{"formula": "Si7 Sn1", "sg": "R3, no. 146", "xc": "B3LYP", "calculated widest gap near the Fermi level [eV]": 0.799, "calculated gap between filled and empty levels [eV]": 0.799}
{"formula": "Al1 C2 Ga1 Ti6", "sg": "P4/mmm, no. 123", "xc": "PW91", "density of states within about 0.4 eV of the Fermi level [states/eV per atom]": 0.656}
{"formula": "TiPdGe", "sg": "P-62m", "xc": "DFT (PBE)", "remark": "doubtful", "density of states within about 0.2 eV of the Fermi level [states/eV per atom]": 0.499}
{"formula": "Ni2 Pd1", "sg": "P-3m1, no. 164", "case": "(10-10)-oriented surface, thickness t = 6.9 Å", "xc": "DFT (PBE)", "remark": "doubtful", "surface energy [J/m²]": 1.76}